Calculated properties

orthorhombic RuS$_4$Ti (Cmmm), external pressure of 7.5 GPa / PBEsol / largest Ru–ligand distance in the first coordination shell: 2.295 angstrom / dilatation ΔV/V: -5.473 %